OFR2 run on As1 Ni1 Zr1 [P-6m2, no. 187] finished: magnetic moment per atom = 0.00 μB/atom
r²SCAN+rVV10 run on Cs1 Sb6 Te6 Ti9 [P-31m, no. 162] finished: mean atomic volume = 28.9 Å3/atom